Calculations on orthorhombic GaSnO(BO3) in Pbcn with r2SCAN+rVV10 yield a heat of formation of -1.96 eV/atom.